{"compound": "amorphous InGaZnO4 (cooled at 3 K/ps)", "system": "O atom (bonded to 1 In, 1 Ga and 1 Zn at 1.80 to 2.10 Å), defect-free, quenched sample 7", "method": "r2SCAN with semicore states", "remark": "such values missed their lab check; a learned potential made the glass", "quadrupole coupling C_Q of ¹⁷O [MHz]": 5.62}